DFT results

ErFe₂Si₂ (I4/mmm, #139), -2% biaxial strain in the (001) plane / DFT (PBEsol) / atomic volume 14.1 Å3/atom